Calculated properties

PBEsol gives MgHfZrAg in P4mm, tetragonal a formation energy per atom of -0.1 eV/atom.